Crystal; Case; Theory; Remark; Result
reaction Ni(CH2CHCH2)(Cp)* → Ni(cyclo[CCHCHCHCH])(CH2CHCH2)* + H* on Al/Ni-terminated NiAl(110) precovered with 22.4 Ni per nm²; 0.94 nm² cell; RPBE//rev-vdW-DF2; "the barrier may be too high, as the path starts above the reactants' lowest state; only an estimate, as no saddle converged"; E_TS relative to the gas-phase reactant -0.20 eV
the reaction NH3* → NH2* + H* on Mo(110) precovered with 1.1 PhMe per nm²; 1.75 nm² cell; RPBE//rev-vdW-DF2; any barrier to entering the layer is left out; E_TS relative to the gas-phase reactant 0.35 eV
the reaction HCOOH* → HCO* + OH* on Ru(10-15) precovered with 1.2 dmbd per nm²; 1.69 nm² cell, dmbd: 2,3-dimethylbutadiene; rev-vdW-DF2; "this method missed its lab check on clean surfaces' barriers; any barrier to entering the layer is left out"; E_TS relative to the gas-phase reactant -0.91 eV
reaction Ir(EtCp)(CO)2* → Ir(EtCp)(CO)* + CO* on Ir(111) precovered with 5.6 CO per nm²; 1.61 nm² cell; optB88-vdW//rev-vdW-DF2; "the same calculation in rev-vdW-DF2 missed its lab check on clean surfaces' barriers; any barrier to entering the layer is left out"; E_TS relative to the gas-phase reactant -2.62 eV
Si2H6* → 2 SiH3* at the Si-terminated tetragonal WSi2(112) surface covered beforehand by 18.5 W per square nanometre; 1.24 nm² cell; rev-vdW-DF2; "this method missed its lab check on clean surfaces' barriers; the layer is metastable; only an estimate, as no saddle converged; a reactant or product has no intact minimum"; "E_TS relative to the gas-phase reactant -4.07 eV; transition-state energy relative to that on the clean surface, both referenced to the gas phase -4.23 eV"
RhH(CO)4* dissociation to Rh(CO)4* + H* at the (111) surface of rhodium; -; r2SCAN+rVV10//rev-vdW-DF2; "the same calculation in rev-vdW-DF2 missed its lab check; it probably has a faster way to split; the slab's lower magnetic state isn't used"; E_TS relative to the gas-phase reactant -4.35 eV
the reaction CO* → C* + O* on Al/Co-terminated CoAl(110) precovered with 6.6 AlCl per nm²; 0.91 nm² cell; r2SCAN+rVV10//rev-vdW-DF2; "the same calculation in rev-vdW-DF2 missed its lab check on clean surfaces' barriers; any barrier to entering the layer is left out; the slab's lower magnetic state isn't used"; E_TS relative to the gas-phase reactant -0.32 eV
reaction Ti(N(CH3)2)3(Cp)* → Ti(CH3NCH2)(N(CH3)2)2(Cp)* + H* on Si-terminated C54-TiSi2(111) precovered with 17.6 Ti per nm²; 1.82 nm² cell; RPBE//rev-vdW-DF2; the program warned about an electronic state; E_TS relative to the gas-phase reactant -0.33 eV
reaction Pt(CH3)2(CO)2* → Pt(CH3)(CO)2* + CH3* on Si-terminated PtSi(011) (axes b < a < c) precovered with 15.8 Si per nm²; 1.58 nm² cell; optB88-vdW//rev-vdW-DF2; "the same calculation in rev-vdW-DF2 missed its lab check on clean surfaces' barriers; the barrier may be too high, as the path starts above the reactants' lowest state; the surface itself rearranges; the search may have missed a lower arrangement of the layer"; "E_TS relative to the gas-phase reactant -0.65 eV; transition-state energy relative to that on the clean surface, both referenced to the gas phase 0.44 eV"
SiH2Cl2* dissociation into SiHCl2* and H* on Si-terminated Mo3Si(110) with 14.8 preadsorbed F atoms per nm²; 1.35 nm² cell; RPBE//rev-vdW-DF2; "the layer has a lower arrangement that the search missed; the surface itself rearranges; counts from the reactant's rearranged layer; may include a further rebuilding of the surface"; E_TS relative to the gas-phase reactant 2.53 eV
reaction Cu(hfac)2* → Cu(CF3C(O)CC(CF3)O)(hfac)* + H* on Al-terminated θ-CuAl2(001) precovered with 10.9 H per nm²; 1.83 nm² cell, hfac: hexafluoroacetylacetonate; RPBE//rev-vdW-DF2; "the barrier may be too high, as the path starts above the reactants' lowest state; the surface itself rearranges; the layer rearranges into a higher form than its reference, and a lower one may exist; a lower path, on which other bonds change too, may exist; further bonds break past the saddle"; "E_TS relative to the gas-phase reactant 2.39 eV; transition-state energy relative to that on the clean surface, both referenced to the gas phase 3.33 eV"
reaction SiH3N(CH3)2* → N(CH3)2* + SiH3* on Ni-terminated δ-Ni2Si(100) (axes b < a < c) precovered with 2.9 PF3 per nm²; 1.05 nm² cell; RPBE//rev-vdW-DF2; -; "E_TS relative to the gas-phase reactant 0.46 eV; transition-state energy relative to that on the clean surface, both referenced to the gas phase 0.55 eV"
the reaction TaBr5* → TaBr4* + Br* on Al-terminated Al3Ta(110) precovered with 3.6 CH3CH(CH2)CH3 per nm²; 1.4 nm² cell; optB88-vdW//rev-vdW-DF2; "the same calculation in rev-vdW-DF2 missed its lab check on clean surfaces' barriers; the layer rearranges into a higher form than its reference, and a lower one may exist; any barrier to entering the layer is left out"; E_TS relative to the gas-phase reactant -0.25 eV
SiHCl3* dissociation into SiHCl2* and Cl* on Si-terminated TaSi2(10-12) with 7.9 preadsorbed Br atoms per nm²; 1.53 nm² cell; r2SCAN+rVV10//rev-vdW-DF2; "the same calculation in rev-vdW-DF2 missed its lab check on clean surfaces' barriers; the layer has a lower arrangement that the search missed; the surface itself rearranges; the layer rearranges into a higher form than its reference, and a lower one may exist; may include a further rebuilding of the surface; only an estimate, as no saddle converged"; E_TS relative to the gas-phase reactant 2.35 eV
the reaction RuCl2(CO)3* → RuCl2(CO)2* + CO* on Ru/Si-terminated CsCl-type RuSi(110) precovered with 14.4 Si per nm²; 0.97 nm² cell; RPBE//rev-vdW-DF2; "the barrier may be too high, as the path starts above the reactants' lowest state; only an estimate, as no saddle converged"; "E_TS relative to the gas-phase reactant 0.22 eV; transition-state energy relative to that on the clean surface, both referenced to the gas phase 1.04 eV"
elementary step CH3F* + * → CH3* + F* on Mo5Si3(110) with Si termination; -; RPBE//rev-vdW-DF2; a structure isn't fully relaxed; E_TS relative to the gas-phase reactant 1.02 eV